Q: What does HSE03 give for CaAg2S2 (P-3m1) (at 5 GPa)?
A: The calculated smallest direct gap is 1.772 eV, the hole mass (harmonic mean over directions) is 0.459 m_e and the median energy of the optical transitions is 6.311 eV.